Simulation summary

Calculations on the reaction Si (adatom) + Ga (top layer) → Si (top layer) + Ga (adatom) (an adatom's exchange into the top layer) on clean GaN(11-20) surface (cell cross-section 1.14 nm² parallel to the surface) with r2SCAN+rVV10 (remark: not checked against measurements) yield a reaction energy ΔE of -2.15 eV.
With PBE0-D3(BJ)//ωB97X-D3(BJ), we obtain for the reactant complex of the gas-phase reaction Hf(CH3O)3Cp + Si(O)(OSiH3)2 → Hf(OSi(OSiH3)2(cyclo[CHCHCHCHCH]))(CH3O)3 (singlet; second reactant: a molecular model of a silanone, which is an Si=O; surface modeled: silica) (remark: not checked against measurements) a relative enthalpy at 298 K (vs. separated reactants) of -58.8 kJ mol⁻¹.
With HSE06 on r2SCAN+rVV10 geometries, we obtain for a 180°-twisted bilayer with a lower MoS2 layer on AbA sites and an upper WS2 layer on BaB sites (first letter is the lowest site, anion sites in capitals, strained into a common cell, applied E⊥ = D/ε_0, positive toward the top layer, atoms fixed) (remark: not checked against measurements) an out-of-plane electronic polarizability per unit area divided by ε_0 (slope of potential step vs. field) of 10.09 angstrom.
With r2SCAN+rVV10//rev-vdW-DF2, we obtain for the surface reaction Al(N(CH3)2)Cl2(ads) → Al(N(CH3)2)Cl(ads) + Cl(ads) on aluminum-terminated RuAl(100) (remark: the same calculation in rev-vdW-DF2 missed its lab check) a forward barrier Ea,fwd, referenced to the adsorbed reactant of 0.71 eV and a transition-state energy relative to the gas-phase reactant of -2.35 eV.
With LDA + Landauer transport, we obtain for Co in the core of the Σ13 (510)[001] STGB in FCC Cu (Cu-site substitution, solute areal density 1.02 nm⁻²) (remark: the same calculation in r2SCAN missed its lab check on pure metals' clean boundaries; the functionals differ widely on the added resistance; what a magnetic solute adds depends strongly on the functional; may not be converged) a spin-up RA product of 0.235 fΩ m² and a specific resistance for spin-down electrons of 0.596 fΩ m².
Calculations on F_O–P_Si in alpha-quartz O2Si (most stable configuration of each charge state) with HSE06 (remark: not checked against measurements) yield a lowest of the three principal elastic dipole components, charge -2, Fermi level pinned to the VBM (positive = lattice dilation) of -5.3 eV, an elastic dipole tensor, middle principal component, q = -2, EF at VBM, positive if the defect expands the lattice of -1.1 eV and a P_max(q = -2, EF = E_VBM), largest eigenvalue of the elastic dipole tensor (positive = expansion) of 7.6 eV.
Calculations on the removal of one surface atom as YCl3(g) on initially bare bixbyite Y2O3(111), after replacing 6.2 O per nm² by 2 Cl each (1.94 nm² cell) with r2SCAN+rVV10 (remark: not checked against measurements; a rebuilt layer, which a real surface needn't reach; an upper bound) yield an energy cost of removal at the easiest site found, with any ligands abstracted from the surface of 2.40 eV.
With ωB97M-V//ωB97X-D3(BJ), we obtain for the gas-phase dissociation Rh(hfac)⁺ → Rh + hfac⁺ (rearranged) (hfac: hexafluoroacetylacetonato) (remark: not checked against measurements; a ground state's spin is unsure; an atom's spin-orbit lowering may be too small) a D(0 K) of 5.69 eV.
With transition-state theory on rev-vdW-DF2//r2SCAN+rVV10, we obtain for the reaction Cl* + Si2H6 → SiH3* + SiH3Cl on Si(100)-(2×1) with two Cl per dimer, one on each dimer atom (1.18 nm² supercell, gas pressure 10 Pa) (remark: this method missed its lab check on sticking probabilities; a higher saddle may lie on the way; a lower, reacted state exists; the saddle covers only part of the step; with estimated vibrations) a log10 of the net rate per site in s⁻¹ at 150 °C, ignoring competing reactions of -24.4, a log10 of the net rate per site in s⁻¹ at 250 °C, ignoring competing reactions of -19.7, a log10 of the net rate per site in s⁻¹ at 350 °C, ignoring competing reactions of -16.4 and a log10 of the net rate per site in s⁻¹ at 450 °C, ignoring competing reactions of -14.0.
With ωB97M-V//ωB97X-D3(BJ), we obtain for anion dissociation (SnH2(OH)⁻ → SnH(OH) + H⁻, gas phase) (remark: not checked against measurements) a D(0 K) of 2.81 eV.
Calculations on Ru(hfac)(CO)2 adsorbed on Ru(0001) (hfac: hexafluoroacetylacetonate) with rev-vdW-DF2 yield a length of the longest C-C bond within the adsorbed species of 1.53 angstrom and a longest C-F bond length in the adsorbate of 1.37 angstrom.
Calculations on the reactant complex of the gas-phase insertion ScBr3 + SiCl2 → Sc(SiBrCl2)Br2 (singlet) with ωB97X-D3(BJ) yield a ΔS with respect to the free reactants at 298 K and 1 bar of -160.7 J/(mol K), a length of the additional Sc-Cl bond between the two reactants of 2.43 angstrom, a Mayer bond order of the additional Sc–Cl bond between the two reactants of 0.61 and a sum of Hirshfeld atomic charges Σq over the fragment from reactant 1 of -0.06 e.